{"formula": "Ti8CN4", "sg": "P-4m2", "case": "Hf substituting for Ti (site 4 of 4), 1 in 16", "xc": "SCAN+rVV10", "remark": "doubtful: it includes the strain energy of another functional's geometry", "ΔE_sub [eV]": 0.19}
{"formula": "scandium palladium silicide ScPd5Si", "sg": "P4/mmm", "case": "lead substituting for silicon, site fraction 1/4", "xc": "BEEF-vdW", "DOS near EF (about ±0.4 eV) [states/eV per atom]": 0.222}
{"formula": "GdCuO3", "sg": "Pnma", "xc": "r²SCAN", "net spin moment [μB per atom]": 1.40}
{"formula": "ordered Sc2Te0.5Se2.5", "sg": "C2", "xc": "SevenNet-l3i5+D3(BJ) (machine-learned potential)", "atomic volume [Å³ per atom]": 24.5}
{"formula": "rutile molybdenum dioxide", "sg": "P4_2/mnm", "case": "(101) facet, film thickness 10.4 Å", "xc": "HSE06", "remark": "doubtful: it includes the strain energy of another functional's geometry", "surface energy γ [J/m²]": 1.36}
{"formula": "cesium potassium magnesium antimonide CsKMg2Sb2", "sg": "P4mm", "case": "neutral vacancy on the antimony sublattice (site 2 of 2), 24-atom host supercell, chemical potentials taken from the elemental phases", "xc": "r²SCAN", "formation enthalpy [eV]": 3.70}
{"formula": "La2Ir3Hg", "sg": "R-3m", "xc": "GGA-PBEsol", "atomic volume [Å³ per atom]": 19.6}
{"formula": "scandium indium gallium nitride Sc2In3GaN6", "sg": "Pm", "xc": "GGA-PBEsol", "calculated largest Eg near the Fermi energy [eV]": 0.404, "calculated E_LUMO − E_HOMO [eV]": 0.404}
{"formula": "half-Heusler TiNiSb", "case": "platinum substituting for nickel, site fraction 1/8", "xc": "GGA-PBEsol", "ΔE_sub [eV]": -0.21}
{"formula": "BaPdCuGa2", "sg": "Cmme", "case": "Ni substituting for Pd, 1 in 6", "xc": "r²SCAN", "cell parameter a [Å]": 6.171, "b-axis length [Å]": 6.200, "unit cell dimension c [Å]": 11.03, "⟨d⟩ from the doped site to its 4 NNs [Å]": 2.396, "volume change per atom [%]": -0.218}
{"formula": "CoCu2", "sg": "P2/m", "xc": "r²SCAN", "DOS near EF (about ±0.2 eV) [states/eV per atom]": 0.558, "spin polarisation in the vicinity of the Fermi level [%]": -49.37, "highest spin magnetic moment among all atomic sites [μB]": 1.928}
{"formula": "disilicon carbide", "sg": "I4_1/amd", "case": "(110) facet, film thickness 5.7 Å", "xc": "HSE03", "calculated VBM–CBM gap [eV]": 0.00}
{"formula": "Sr4PdZn3 intermetallic", "sg": "Pmm2", "case": "neutral vacancy on the strontium sublattice (next to 2 Pd and 4 Zn), 32-atom host supercell, chemical potentials taken from the elemental phases", "xc": "HSE06", "remark": "doubtful: it includes the strain energy of another functional's geometry", "formation enthalpy [eV]": 1.66}
{"formula": "IrRh2CoAl4", "sg": "R-3m", "case": "(11-20) surface, 6.2 Å film", "xc": "r2SCAN+rVV10", "highest spin magnetic moment among all atomic sites [μB]": 1.504}
{"formula": "Ru3Pt intermetallic", "sg": "P6_3/mmc", "case": "copper substituting for ruthenium, site fraction 1/18", "xc": "GGA-PBEsol", "ΔE_sub [eV]": 0.34}
{"formula": "Ca2MgPAs", "sg": "Cmc2_1", "case": "(010) facet, film thickness 7.9 Å", "xc": "GGA-PBEsol", "surface energy γ [J/m²]": 0.92}
{"formula": "yttrium disilicide", "sg": "P6/mmm", "case": "bismuth substituting for silicon, site fraction 1/16", "xc": "SCAN", "remark": "doubtful: it includes the strain energy of another functional's geometry", "ΔE_sub [eV]": 1.76}
{"formula": "Ni2VP3", "sg": "Pmc21", "case": "(110) surface, 9.0 Å film", "xc": "r2SCAN-L", "work function [eV]": 5.22}
{"formula": "Sc2Ge2Se5", "sg": "Cm", "case": "(010) facet, film thickness 10.9 Å", "xc": "r²SCAN", "EA [eV]": 3.58}
{"formula": "SrHOBr", "sg": "P6_3mc", "xc": "HSE06", "calculated largest Eg near the Fermi energy [eV]": 5.779, "calculated E_LUMO − E_HOMO [eV]": 5.779}
{"formula": "Rh3Bi2S2", "sg": "I213", "case": "Br substituting for S, 1 in 8", "xc": "MS-PBEl", "remark": "doubtful: it includes the strain energy of another functional's geometry", "ΔE_sub [eV]": 0.92}
{"formula": "lanthanum palladium phosphide LaPdP", "sg": "P6_3/mmc", "case": "(11-20) facet, film thickness 8.5 Å", "xc": "GGA-PBEsol", "DOS near EF (about ±0.2 eV) [states/eV per atom]": 0.365}
{"formula": "nickel vanadium selenide NiV2Se6", "sg": "C2/m", "case": "isolated sheet, layer number N = 1", "xc": "HSE06+D3(BJ)", "calculated VBM–CBM gap [eV]": 0.00}
{"formula": "Hf3ZrC2N2", "sg": "C2/m", "case": "(010) facet, film thickness 8.1 Å", "xc": "r2SCAN+SOC", "DOS near EF (about ±0.2 eV) [states/eV per atom]": 0.313}